Simulation summary

PBEsol run on In1 O3 Sc1 in R3c, -1% isotropic strain within the (0001) plane finished: E_strained − E_unstrained = 2.600 meV atom⁻¹, mean biaxial stress (tension positive) = -3.313 GPa